DFT results

Fe$_{5}$Co$_{4}$Ge [#166] / r2SCAN / E$_{p}$,mid/E$_{p}$,max of the three principal plasma energies 1 / integrated solar absorptance A$_{sol}$ of an optically flat surface 39 % / visible light transmittance of a film 10 nm thick 20 % / localized surface plasmon resonance quality factor −ε$_{1}$/ε$_{2}$ at 633 nm 0.06 / reflectance (633 nm) 58 % / polarization contrast in reflectance at 633 nm 5 points
HfMn$_{3}$ [#156] / r2SCAN / integrated solar absorptance A$_{sol}$ of an optically flat surface 44 % / visible light transmittance of a film 10 nm thick 22 % / localized surface plasmon resonance quality factor −ε$_{1}$/ε$_{2}$ at 300 nm 0.165 / reflectance (300 nm) 48 %
Cu$_{2}$BeGeSe$_{4}$ [#82], bands: hse06, direction: fastest, kelvin: 300, field: 100, length: 50 / ensemble Monte Carlo (on r2SCAN's valleys corrected by HSE06) / peak electron drift velocity 0.80 10⁷ cm/s / field E at which electron v$_{d}$ reaches 90% of v$_{max}$ 31 kV/cm / relative decrease in electron velocity between the peak-velocity field and twice that field 10 % / v$_{drift}$ (electrons, F = 100 kV/cm) 0.75 10⁷ cm/s / average carrier energy for electrons under a 100 kV/cm applied field 0.200 eV / electron ⟨v⟩ over the first 50 nm travelled at F = 100 kV/cm 0.951 10⁷ cm/s
MgZnTe$_{2}$ [#122] / r2SCAN+rVV10 / atomic volume 30.7 Å³/atom